Within DFT-HSE06, RhAl3 [C2/c] is found to have a formation energy of -0.6 eV/atom.
Within PET-OMat-S (machine-learned potential), tetragonal Al3P2As [P-4m2] is found to have a formation energy of -0.6 eV/atom.